DFT results

| formula | case | functional | average distance between the defect S atom and 3 neighboring Ga atoms [Å] | total spin moment m_spin [Bohr magnetons] |
|---|---|---|---|---|
| GaN | sulfur–iron defect pair (SN–FeGa), q = 0, point group Cs | r2SCAN | 2.234 | 4 |